Simulation summary

Formula; Symmetry; Case; Theory; Shortest bond length of F at the dislocation core in the +2 charge state [angstrom]; net atomic charge of F at the dislocation core from Löwdin population analysis, charge state +2 [e]; Distance r from the core center, most stable site, charge state +2 [angstrom]; Excess Voronoi volume of its most stable site in the clean dislocation core, for charge state +2 [%]
GaN; P63mc, hexagonal; F_N at a c-type screw threading dislocation, b = [0001], u = [0001], lowest-energy core of those found, linear defect density 1/(10.4 Å); DFT (r2SCAN); 1.93; -0.40; 1.9; 7.3